Calculations on n-type conduction in BaZnGe (P63/mmc) with HSE06 with spin–orbit coupling yield a thermopower S with 1e+19 carriers/cm³ at 600 K of -2 uV/K.